CCSD(T)//ωB97X-D3(BJ) predicts that CH3CHF → CH3CH + F (gas phase) (parent molecule: 1-fluoroethyl radical) (remark: not checked against measurements; a ground state's spin is unsure) has a 0 K bond dissociation energy of 5.16 eV. PBE0-D3(BJ)//ωB97X-D3(BJ) gives the gas-phase dissociation Ni(dmap) → Ni + dmap (dmap: 1-dimethylamino-2-propoxo) (remark: not checked against measurements; the double hybrid and the other functionals disagree) a 0 K bond dissociation energy of 3.42 eV. r²SCAN-D4//ωB97X-D3(BJ) predicts that cleavage of the GeH2–NH2 bond in gas-phase GeH2(NH2) (remark: not checked against measurements) has a 0 K bond dissociation energy of 2.64 eV. B2GP-PLYP-D3(BJ)//ωB97X-D3(BJ) gives the gas-phase dissociation GaMe2(CH2Ph) → GaMe(CH2Ph) + CH3 (remark: not checked against measurements) a 0 K bond dissociation energy of 3.14 eV. PBE0-D3(BJ)//ωB97X-D3(BJ) predicts that the gas-phase dissociation Ga(hfac) → Ga + hfac (hfac: hexafluoroacetylacetonato) (remark: not checked against measurements) has a 0 K bond dissociation energy of 4.56 eV. PBE0-D3(BJ)//ωB97X-D3(BJ) predicts that the gas-phase dissociation AlMe2(NSi2H6) → AlMe2 + NSi2H6 (remark: not checked against measurements) has a 0 K bond dissociation energy of 4.75 eV. B2GP-PLYP-D3(BJ)//ωB97X-D3(BJ) predicts that the gas-phase dissociation BH2(NHMe) → BH(NHMe) + H (remark: not checked against measurements) has a 0 K bond dissociation energy of 4.45 eV. ωB97M-V//ωB97X-D3(BJ) predicts that YO(OH) → Y(OH) + O (gas phase) (remark: not checked against measurements) has a 0 K bond dissociation energy of 6.00 eV. r²SCAN-D4//ωB97X-D3(BJ) gives the gas-phase dissociation SnBrI3 → SnI3 + Br (remark: not checked against measurements) a 0 K bond dissociation energy of 2.80 eV. CCSD(T)//ωB97X-D3(BJ) gives AsO(OH) → As(OH) + O (gas phase) (remark: not checked against measurements) a 0 K bond dissociation energy of 5.65 eV. r²SCAN-D4//ωB97X-D3(BJ) gives the gas-phase dissociation NbEtF4 → NbEtF3 + F (remark: not checked against measurements) a 0 K bond dissociation energy of 5.57 eV. CCSD(T)//ωB97X-D3(BJ) predicts that the gas-phase dissociation Ga(OEt)2 → Ga(OEt) + OEt (remark: not checked against measurements; a structure keeps a stray imaginary mode) has a 0 K bond dissociation energy of 1.57 eV. ωB97M-V//ωB97X-D3(BJ) predicts that cleavage of the Ru(CO)3–PF3 bond in gas-phase Ru(CO)3(PF3) (remark: not checked against measurements) has a 0 K bond dissociation energy of 1.69 eV. B2GP-PLYP-D3(BJ)//ωB97X-D3(BJ) predicts that the gas-phase dissociation SiCl3(acac) → SiCl2(acac) + Cl (acac: acetylacetonato) (remark: not checked against measurements) has a 0 K bond dissociation energy of 2.88 eV. PBE0-D3(BJ)//ωB97X-D3(BJ) predicts that the gas-phase dissociation InMe(hfac) → InMe + hfac (hfac: hexafluoroacetylacetonato) (remark: not checked against measurements) has a 0 K bond dissociation energy of 2.73 eV. r²SCAN-D4//ωB97X-D3(BJ) gives the gas-phase dissociation HfF4(NMe3) → HfF4 + NMe3 (remark: not checked against measurements) a 0 K bond dissociation energy of 1.19 eV.